DFT results

According to HSEsol, ordered GeTe0.5S1.5 (space group C2) (+0.5% [010] uniaxial strain) has an absorption edge at α = 10 μm⁻¹ of 3.101 eV, a reflectivity at 589 nm of 21.09 %, an optical constant n at 589 nm of 2.699, an imaginary part of the refractive index at 589 nm of 0.000, an optical constant n at 193 nm of 2.027 and an imaginary part of the refractive index at 193 nm of 1.857.
At the r2SCAN level, K2CuAuBr6 (space group I4/mmm) shows an absorption edge at α = 10 μm⁻¹ of 0.599 eV, an optical constant n at 589 nm of 1.196, an imaginary part of the refractive index at 589 nm of 1.111, an optical constant n at 193 nm of 2.017 and an imaginary part of the refractive index at 193 nm of 0.446.
At the LAK level, Sn2Sc2Ba2O (space group I4/mmm) (remark: doubtful: so small a gap may close between the k-points) shows an absorption edge at α = 10 μm⁻¹ of 0.572 eV, a reflectivity at 589 nm of 38.82 %, an optical constant n at 589 nm of 3.089, an imaginary part of the refractive index at 589 nm of 1.864, an optical constant n at 193 nm of 1.259 and an imaginary part of the refractive index at 193 nm of 1.681.
According to PBEsol, Al4GaP4As (space group R3m) has an absorption edge at α = 10 μm⁻¹ of 2.941 eV, a reflectivity at 589 nm of 31.40 %, an optical constant n at 589 nm of 3.548, an imaginary part of the refractive index at 589 nm of 0.046, an optical constant n at 193 nm of 1.212 and an imaginary part of the refractive index at 193 nm of 2.780.
According to rev-vdW-DF2, CuC2N3 (space group Cmcm) has an absorption edge at α = 10 μm⁻¹ of 2.616 eV, a reflectivity at 589 nm of 19.25 %, an optical constant n at 589 nm of 2.563, an imaginary part of the refractive index at 589 nm of 0.000, an optical constant n at 193 nm of 1.504 and an imaginary part of the refractive index at 193 nm of 1.271.
According to HSE06, HfZr2S2Se4 (space group P3m1) (ε_biax = -1.5% in the (0001) plane) has an absorption edge at α = 10 μm⁻¹ of 1.974 eV, a reflectivity at 589 nm of 40.31 %, an optical constant n at 589 nm of 4.309, an imaginary part of the refractive index at 589 nm of 0.829, an optical constant n at 193 nm of 2.500 and an imaginary part of the refractive index at 193 nm of 1.882.
At the TASK level, AlAgGeS4 (space group I-4) (+1% [001] uniaxial strain) shows an absorption edge at α = 10 μm⁻¹ of 3.360 eV, a reflectivity at 589 nm of 16.43 %, an optical constant n at 589 nm of 2.363, an imaginary part of the refractive index at 589 nm of 0.000, an optical constant n at 193 nm of 2.621 and an imaginary part of the refractive index at 193 nm of 1.420.
As measured, unstrained SnSe (Pnma) has a refractive index of 3.595 (long-wavelength limit, n infinity). At the HSE12 level, SnSe (space group I4/mmm) (with the lattice vectors of PbSe) shows an absorption edge at α = 10 μm⁻¹ of 1.568 eV, a reflectivity at 589 nm of 48.17 %, an optical constant n at 589 nm of 5.262, an imaginary part of the refractive index at 589 nm of 1.180, an optical constant n at 193 nm of 0.855 and an imaginary part of the refractive index at 193 nm of 1.458.
At the HSE06 level, CdK2GeSe4 (space group I-4) shows an absorption edge at α = 10 μm⁻¹ of 3.363 eV, a reflectivity at 589 nm of 15.80 %, an optical constant n at 589 nm of 2.319, an imaginary part of the refractive index at 589 nm of 0.000, an optical constant n at 193 nm of 2.282 and an imaginary part of the refractive index at 193 nm of 1.535.
According to evGW0@r2SCAN, LaMoN3 (space group Ama2) (on the lattice of YMoN3) has an absorption edge at α = 10 μm⁻¹ of 3.122 eV, a reflectivity at 589 nm of 24.70 %, an optical constant n at 589 nm of 2.976, an imaginary part of the refractive index at 589 nm of 0.000, an optical constant n at 193 nm of 2.297 and an imaginary part of the refractive index at 193 nm of 1.725.
According to M08-SO, CdTiO3 (space group Pnma) (-0.8% uniaxial strain along [001]) has an absorption edge at α = 10 μm⁻¹ of 7.366 eV, a reflectivity at 589 nm of 11.76 %, an optical constant n at 589 nm of 2.044, an imaginary part of the refractive index at 589 nm of 0.000, an optical constant n at 193 nm of 2.501 and an imaginary part of the refractive index at 193 nm of 0.000.
At the HSE06+D3 level, AlSeCl (space group Pmmn) shows an absorption edge at α = 10 μm⁻¹ of 4.384 eV, a reflectivity at 589 nm of 15.48 %, an optical constant n at 589 nm of 2.297, an imaginary part of the refractive index at 589 nm of 0.000, an optical constant n at 193 nm of 2.271 and an imaginary part of the refractive index at 193 nm of 0.767.
According to LC-ωPBE, NaHSe (space group P4/nmm) has an absorption edge at α = 10 μm⁻¹ of 8.673 eV, a reflectivity at 589 nm of 4.996 %, an optical constant n at 589 nm of 1.576, an imaginary part of the refractive index at 589 nm of 0.000, an optical constant n at 193 nm of 1.716 and an imaginary part of the refractive index at 193 nm of 0.000.
At the HSE06 level, GaSc3O6 (space group R3) shows an absorption edge at α = 10 μm⁻¹ of 6.432 eV, a reflectivity at 589 nm of 11.06 %, an optical constant n at 589 nm of 1.997, an imaginary part of the refractive index at 589 nm of 0.000, an optical constant n at 193 nm of 2.846 and an imaginary part of the refractive index at 193 nm of 0.131.
According to r2SCAN, Cd4Hf3SnO12 (space group P-1) has an absorption edge at α = 10 μm⁻¹ of 4.233 eV, a reflectivity at 589 nm of 13.61 %, an optical constant n at 589 nm of 2.169, an imaginary part of the refractive index at 589 nm of 0.000, an optical constant n at 193 nm of 2.593 and an imaginary part of the refractive index at 193 nm of 1.022.
According to DD-RSH-CAM, Pb2ZnGe2O7 (space group P-421m) has an absorption edge at α = 10 μm⁻¹ of 5.862 eV, a reflectivity at 589 nm of 9.682 %, an optical constant n at 589 nm of 1.903, an imaginary part of the refractive index at 589 nm of 0.000, an optical constant n at 193 nm of 2.730 and an imaginary part of the refractive index at 193 nm of 0.536.
At the r2SCAN level, PbGe2SSe2 (space group Imm2) (P = 2 GPa) shows an absorption edge at α = 10 μm⁻¹ of 1.278 eV, a reflectivity at 589 nm of 52.08 %, an optical constant n at 589 nm of 5.041, an imaginary part of the refractive index at 589 nm of 2.364, an optical constant n at 193 nm of 1.056 and an imaginary part of the refractive index at 193 nm of 1.904.
In the lab, unstrained HgSe (F-43m) shows a refractive index of 3.46 (at 589 nm). According to DD-r2SCANH, cinnabar-type HgSe (under +1.2% shear between [11-20] and [1-100]) has an absorption edge at α = 10 μm⁻¹ of 2.637 eV, a reflectivity at 589 nm of 31.65 %, an optical constant n at 589 nm of 3.567, an imaginary part of the refractive index at 589 nm of 0.133, an optical constant n at 193 nm of 1.203 and an imaginary part of the refractive index at 193 nm of 2.037.
At the GW (G0W0@HSE06) level, Zn2Pb2SeTe3 (space group P-4m2) shows an absorption edge at α = 10 μm⁻¹ of 1.946 eV, a reflectivity at 589 nm of 32.66 %, an optical constant n at 589 nm of 3.543, an imaginary part of the refractive index at 589 nm of 0.637, an optical constant n at 193 nm of 1.350 and an imaginary part of the refractive index at 193 nm of 2.026.
At the PBEsol level, B6NP5 (space group Pmm2) (ε_biax = +3% in the (001) plane) shows an absorption edge at α = 10 μm⁻¹ of 3.377 eV, a reflectivity at 589 nm of 29.01 %, an optical constant n at 589 nm of 3.332, an imaginary part of the refractive index at 589 nm of 0.088, an optical constant n at 193 nm of 2.873 and an imaginary part of the refractive index at 193 nm of 3.555.
In the lab, unstrained BaO (Fm-3m) shows a refractive index of 1.98 (at 589 nm, made by fusion). At the TASK level, NiAs-type BaO (space group P63/mmc) (-2.4% biaxial strain in the (11-20) plane, other dimensions held) shows an absorption edge at α = 10 μm⁻¹ of 5.263 eV, a reflectivity at 589 nm of 10.47 %, an optical constant n at 589 nm of 1.957, an imaginary part of the refractive index at 589 nm of 0.000, an optical constant n at 193 nm of 2.368 and an imaginary part of the refractive index at 193 nm of 0.606.
At the HSE06 level, AlBi2S4I (space group C2/m) (ε_biax = +2% in the (001) plane) shows an absorption edge at α = 10 μm⁻¹ of 2.957 eV, a reflectivity at 589 nm of 27.70 %, an optical constant n at 589 nm of 3.222, an imaginary part of the refractive index at 589 nm of 0.002, an optical constant n at 193 nm of 1.235 and an imaginary part of the refractive index at 193 nm of 1.643.
According to r2SCAN, double perovskite Sr2AlTaO6 (space group Fm-3m) (-2% uniaxial strain along [110]) has an absorption edge at α = 10 μm⁻¹ of 4.885 eV, a reflectivity at 589 nm of 12.64 %, an optical constant n at 589 nm of 2.103, an imaginary part of the refractive index at 589 nm of 0.000, an optical constant n at 193 nm of 1.640 and an imaginary part of the refractive index at 193 nm of 0.859.
At the PBEsol level, Ti2HfSiO8 (space group Pmmn) (with the lattice vectors of HfSn2SiO8) shows an absorption edge at α = 10 μm⁻¹ of 2.568 eV, a reflectivity at 589 nm of 23.32 %, an optical constant n at 589 nm of 2.867, an imaginary part of the refractive index at 589 nm of 0.052, an optical constant n at 193 nm of 2.065 and an imaginary part of the refractive index at 193 nm of 1.318.
At the PBEsol level, Pb3HgSSe3 (space group Pm) shows an absorption edge at α = 10 μm⁻¹ of 1.530 eV, a reflectivity at 589 nm of 40.95 %, an optical constant n at 589 nm of 4.063, an imaginary part of the refractive index at 589 nm of 1.374, an optical constant n at 193 nm of 1.283 and an imaginary part of the refractive index at 193 nm of 1.594.
According to HSE06, BiSbO4 (space group Cmmm) has an absorption edge at α = 10 μm⁻¹ of 3.239 eV, a reflectivity at 589 nm of 16.75 %, an optical constant n at 589 nm of 2.386, an imaginary part of the refractive index at 589 nm of 0.000, an optical constant n at 193 nm of 2.252 and an imaginary part of the refractive index at 193 nm of 0.757.
According to mBJ, AgH4WNSe4 (space group I-4) (with the lattice vectors of AgH4WNS4) has an absorption edge at α = 10 μm⁻¹ of 1.761 eV, a reflectivity at 589 nm of 33.31 %, an optical constant n at 589 nm of 2.903, an imaginary part of the refractive index at 589 nm of 1.476, an optical constant n at 193 nm of 1.817 and an imaginary part of the refractive index at 193 nm of 1.166.
At the LC-ωPBE level, ordered Hg0.5Mg0.5Te (space group P3m1) shows an absorption edge at α = 10 μm⁻¹ of 5.280 eV, a reflectivity at 589 nm of 14.41 %, an optical constant n at 589 nm of 2.224, an imaginary part of the refractive index at 589 nm of 0.000, an optical constant n at 193 nm of 2.827 and an imaginary part of the refractive index at 193 nm of 0.593.
At the r2SCAN level, PbHg2S3 (space group Cc) (on the lattice of CdHg2S3) shows an absorption edge at α = 10 μm⁻¹ of 2.231 eV, a reflectivity at 589 nm of 32.24 %, an optical constant n at 589 nm of 3.604, an imaginary part of the refractive index at 589 nm of 0.280, an optical constant n at 193 nm of 1.444 and an imaginary part of the refractive index at 193 nm of 1.851.
At the revTPSS level, Ba2ZrGeO6 (space group P4/mmm) shows an absorption edge at α = 10 μm⁻¹ of 4.265 eV, a reflectivity at 589 nm of 15.41 %, an optical constant n at 589 nm of 2.292, an imaginary part of the refractive index at 589 nm of 0.000, an optical constant n at 193 nm of 2.063 and an imaginary part of the refractive index at 193 nm of 0.900.
At the TM level, Cd3S2Se (space group P63mc) (P = 2 GPa) shows an absorption edge at α = 10 μm⁻¹ of 2.908 eV, a reflectivity at 589 nm of 21.02 %, an optical constant n at 589 nm of 2.665, an imaginary part of the refractive index at 589 nm of 0.255, an optical constant n at 193 nm of 2.365 and an imaginary part of the refractive index at 193 nm of 1.758.
At the PBEsol level, Mg8Si3GeO16 (space group Pm) shows an absorption edge at α = 10 μm⁻¹ of 5.246 eV, a reflectivity at 589 nm of 7.717 %, an optical constant n at 589 nm of 1.769, an imaginary part of the refractive index at 589 nm of 0.000, an optical constant n at 193 nm of 1.982 and an imaginary part of the refractive index at 193 nm of 0.255.